tetragonal WNb<sub>2</sub>La<sub>2</sub>SrO<sub>12</sub> (I4<sub>1</sub>/a) by Boltzmann equation in r²SCAN => share of the lattice thermal conductivity that is tunnelling between modes at 600 K by the Boltzmann equation in r2SCAN 44.60 %, mean width of the phonons, as a share of their frequency, at 600 K by the Boltzmann equation in r2SCAN 5.36 %, mean lattice thermal conductivity in r2SCAN at 600 K 1.62 W/(m K)
orthorhombic Al<sub>6</sub>Yb<sub>2</sub>SrBa<sub>6</sub>O<sub>18</sub> (Pnnm) by Boltzmann equation in r²SCAN => share of the lattice thermal conductivity that is tunnelling between modes at 600 K by the Boltzmann equation in r2SCAN 62.00 %, mean width of the phonons, as a share of their frequency, at 600 K by the Boltzmann equation in r2SCAN 6.60 %